According to optB88-vdW//rev-vdW-DF2, CH$_3$C* dissociation into CH$_3$* and C* on Cu(111) (remark: not checked against measurements) has a reaction energy (each species adsorbed separately) of 1.92 eV. At the HSE06 hybrid DFT level, silver incorporated on the gallium sublattice in InGaZnO$_4$ in P2/m, No. 10 (ordered cation arrangement, most stable geometry at each charge q) (remark: not checked against measurements) shows a change in formation energy at a hydrostatic volume change of -1.5% (charge 0) of 106 meV, a change in formation energy at a hydrostatic volume change of +1.5% (charge 0) of -106 meV, a change in formation energy at -2% biaxial strain in the (001) plane (charge 0) of 353 meV, a change in formation energy at +2% biaxial strain in the (001) plane (charge 0) of -288 meV, a change in formation energy at -1% strain under uniaxial stress along [100] (charge 0) of 43 meV and a change in formation energy at +1% strain under uniaxial stress along [100] (charge 0) of -48 meV.